DFT results

Formula  Case  Functional  Remark  Vertical emission energy if radiative (hole capture at charge 0) [eV]  Vertical photoionization energy (hole release from charge +1) [eV]
monoclinic HfO2  vacancy–Si complex (V_O–Si_Hf), oxygen site having 3 hafnium neighbours, mean distance 2.08 Å, excess of spin-up over spin-down worth 1 μB at charge +1 and 0 μB at charge 0, charge 0 relaxed to a metastable form  HSE  one charge is never the lowest (negative U); the host also self-traps holes; such energies were too low in their lab check  2.78  5.68